With transition-state theory on HSE06-D3(BJ)//r²SCAN+rVV10, we obtain for the reaction O-H* + SiH(NMe2)3 → O-SiH(NMe2)2* + HNMe2 (SiH(NMe2)3 = tris(dimethylamino)silane) on methylated a-SiO2 (SiOCH model) with 2.8 Si-CH3 and 1.4 OH per nm² (surface cell area 1.45 nm², p = 10 Pa) (remark: r2SCAN+rVV10 missed its lab check on sticking probabilities; a higher saddle may lie on the way; one patch of a glass that a learned potential made; the slab may have a lower form) an Arrhenius E_a of the reaction from the adsorbed state at 250 °C of 0.59 eV, a log10[k(250 °C)/s⁻¹] for the adsorbed precursor state reacting of 5.6, a lg(k_rev/s⁻¹), T = 250 °C of 10.4 and a log10 γ (γ = reaction probability per collision) at 250 °C of -5.0. Calculations on the reaction O-H* + Hf(MeCp)2Me(OMe) → O-Hf(MeCp)2(OMe)* + CH4 (Hf(MeCp)2Me(OMe) = methoxo(methyl)bis(methylcyclopentadienyl)hafnium) on β-phase Si3N4(0001) covered by 6.0 OH and 6.0 NH per nm² (surface cell area 1.50 nm², p = 10 Pa) with transition-state theory on optB88-vdW//r²SCAN+rVV10 (remark: r2SCAN+rVV10 missed its lab check on sticking probabilities; a lower path may exist; the slab has a lower form; with estimated vibrations) yield an Arrhenius E_a of the reaction from the adsorbed state at 250 °C of 0.80 eV, a log10[k(250 °C)/s⁻¹] for the adsorbed precursor state reacting of 6.4, a lg(k_rev/s⁻¹), T = 250 °C of -9.6 and a log10 γ (γ = reaction probability per collision) at 250 °C of -2.0. With transition-state theory on optB88-vdW//r²SCAN+rVV10, we obtain for the reaction [CH3O3S]* + Mo(CO)6 → [CH3O3S]Mo(CO)5* + CO at a full inhibitor layer of methanesulfonic acid (bound by MeSO3H → CH3SO3* + ½ H2; 6.1 per nm²), less one molecule per cell, on clean W(110) (surface cell area 1.48 nm², p = 10 Pa) (remark: not checked against measurements; with estimated vibrations) an Arrhenius E_a of the reaction from the adsorbed state at 250 °C of 1.27 eV, a log10[k(250 °C)/s⁻¹] for the adsorbed precursor state reacting of -2.2, a lg(k_rev/s⁻¹), T = 250 °C of 4.1 and a log10 γ (γ = reaction probability per collision) at 250 °C of -14.6. Calculations on the reaction O-[C3H9Si]* + Mo(NtBu)2(NMe2)2 → O-Mo(NtBu)2(NMe2)* + [C3H9Si]NMe2 (Mo(NtBu)2(NMe2)2 = bis(tert-butylimido)bis(dimethylamido)molybdenum) at a full inhibitor layer of (dimethylamino)trimethylsilane (bound by SiMe3(NMe2) + H* → SiC3H9* + C2H7N; 2.7 per nm²) on amorphous Al2O3 with 7.2 OH per nm² (1.11 nm² cell, gas at 10 Pa) with transition-state theory on ωB97M-V//r²SCAN+rVV10 (remark: not checked against measurements; crowded by its periodic images; one patch of a glass that a learned potential made; the slab has a lower form; with estimated vibrations) yield an Arrhenius E_a of the reaction from the adsorbed state at 250 °C of 2.11 eV and a log10[k(250 °C)/s⁻¹] for the adsorbed precursor state reacting of -10.2. With transition-state theory on r²SCAN+rVV10, we obtain for the reaction HfCpCl3 → Hf(C5H5)Cl2* + Cl* (HfCpCl3 = trichloro(cyclopentadienyl)hafnium) at a full inhibitor layer of (dimethylamino)trimethylsilane (bound by SiMe3(NMe2) → SiC5H14N* + ½ H2; 1.9 per nm²), less one molecule per cell, on clean Ru(0001) (surface cell area 1.57 nm², p = 10 Pa) (remark: not checked against measurements; an unconfirmed saddle; with estimated vibrations) an Arrhenius E_a of the reaction from the adsorbed state at 250 °C of 0.19 eV, a log₁₀ of the Arrhenius prefactor for the surface reaction starting from the adsorbed state, in s⁻¹, at 250 °C of 13.1, a log10[k(250 °C)/s⁻¹] for the adsorbed precursor state reacting of 11.2, a lg(k_rev/s⁻¹), T = 250 °C of 10.7 and a log10 of the forward rate per site in s⁻¹ at 250 °C, ignoring the reverse reaction of 4.1. With transition-state theory on r²SCAN+rVV10, we obtain for the reaction RuO4 → RuO4* (between the inhibitors) at a full inhibitor layer of acetylacetone (enol) (bound by Hacac → C5H7O2* + ½ H2; 3.4 per nm²) on clean TiN(100) surface (surface cell area 1.78 nm², p = 10 Pa) (remark: not checked against measurements; each molecule is taken to wait as the bound ion; from a constrained structure, not a true saddle; its electronic state is in doubt; the adsorbed precursor is ionized, so this holds only at about one per cell; the top may be a constrained point on the way into the layer; with estimated vibrations) an Arrhenius E_a of the reaction from the adsorbed state at 250 °C of 0.81 eV, a log₁₀ of the Arrhenius prefactor for the surface reaction starting from the adsorbed state, in s⁻¹, at 250 °C of 12.1 and a log10[k(250 °C)/s⁻¹] for the adsorbed precursor state reacting of 4.3. Calculations on the reaction Hf(NMe2)4 → C8H23HfN4* + H* (by C-H scission; Hf(NMe2)4 = tetrakis(dimethylamido)hafnium) at a full inhibitor layer of hexafluoroacetylacetone (enol) (bound by Hhfac → C5HO2F6* + ½ H2; 2.7 per nm²), less one molecule per cell, on clean Cu(111) (surface cell area 1.48 nm², p = 10 Pa) with transition-state theory on rev-vdW-DF2//r²SCAN+rVV10 (remark: not checked against measurements; an unconfirmed saddle; the inhibitors move aside, over an unknown barrier; with estimated vibrations) yield an Arrhenius E_a of the reaction from the adsorbed state at 250 °C of 0.49 eV, a log10[k(250 °C)/s⁻¹] for the adsorbed precursor state reacting of 5.2 and a log10 γ (γ = reaction probability per collision) at 250 °C of -6.7. Calculations on the reaction O-H* + Hf(OtBu)4 → O-Hf(OtBu)3* + tBuOH (Hf(OtBu)4 = tetrakis(tert-butoxo)hafnium) at a full inhibitor layer of (dimethylamino)trimethylsilane (bound by SiMe3(NMe2) + H* → SiC3H9* + C2H7N; 2.5 per nm²) on amorphous HfO2 with 6.7 OH/nm² (surface cell area 1.19 nm², p = 10 Pa) with transition-state theory on r²SCAN+rVV10 (remark: not checked against measurements; a surface atom is drawn up, over an unknown barrier; crowded by its periodic images; from a constrained structure, not a true saddle; one patch of a glass that a learned potential made; the top may be a constrained point on the way into the layer; with estimated vibrations) yield an Arrhenius E_a of the reaction from the adsorbed state at 250 °C of 1.35 eV, a log₁₀ of the Arrhenius prefactor for the surface reaction starting from the adsorbed state, in s⁻¹, at 250 °C of 8.8 and a log10[k(250 °C)/s⁻¹] for the adsorbed precursor state reacting of -4.2.